Calculated properties

clean (001) face of HfO2 in the monoclinic phase, Si atom (in C6H15O3Si; bonded to 3 O, and to O of the surface) of reacted Si(OEt)4 (split into C6H15O3Si (on Hf and O) and C2H5O (on Hf)), adsorbate coverage of 0.95 per nm²; r2SCAN+rVV10 (remark: the surface is metastable, as it has a lower form; other products may be lower); minimum Si–O bond length: 1.61 Å; longest Si–O bond: 1.70 Å; adsorbate–surface Si–O bond length: 1.59 Å; height z (z = 0 at the top heavy atom of the adsorbate-free surface): 1.3 Å
α-cristobalite SiO2(101) with a single-silanol density of 4.9 nm⁻², band of the O-H stretch of weakly hydrogen-bonded OH bonded to Si (2 modes per cell) at the reacting site after the step Ta-O-H* + HfCl4 → Ta-O-HfCl3* + HCl (earlier: TaCl5 binds at O-H and loses Cl as HCl, then H2O replaces the grafted group's Cl with OH, releasing HCl (four times)), in-plane cell area of 1.6 nm²; r2SCAN+rVV10 (remark: not checked against measurements; the product may have lower forms); integrated IR absorption intensity per cell, polarised along the surface normal: 91 km/mol
H-terminated Si(100)-(2×1) (one H per dimer atom), etch step (*Si)2(*SiH)Si• + SF6(g) → (*Si)2(*SiH)SiF + SF5(g) (the dangling bond taking F from SF6), simulation cell of 1.18 nm²; r2SCAN+rVV10; Si-F distance at the transition state (a bond that the reaction forms): 2.33 Å; scissile F–S bond length in the transition structure: 1.75 Å; lower limit of the transition-state imaginary vibrational frequency: 449 cm⁻¹
monoclinic ZrO2 (space group P21/c), Cl dopant on an O site adjacent to a La dopant on a Zr site, charge -1, spin 1/2, on the O site with 3 Zr at a mean 2.09 Å, about C1 symmetry, nucleus: Zr with 7 O at 2.05 to 2.28 Å, 5.57 Å from the atom with the most spin; r2SCAN on HSE06 geometries (remark: not checked against measurements); C_Q(⁹¹Zr): -25.5 MHz
SnSSe(Se-Sn-S)/ZrSe2 on sliding AbC AbC → AbC BcA, SnSSe on top and its atoms listed from the bottom, site order bottom to top, uppercase = anion, coherently strained layers; LDA (remark: not checked against measurements); lattice parameter a: 3.702 Å
Ir in place of one Si atom 3.0 Å below the Si-terminated NiSi2(111) surface; r2SCAN+rVV10 on rescaled rev-vdW-DF2 geometries (remark: the same calculation in rev-vdW-DF2 missed its lab check on pure metals); Ir-for-Si substitution energy vs. solid iridium and silicon: 0.37 eV; ΔE_seg (this site minus the equivalent site at 4.6 Å depth): 0.30 eV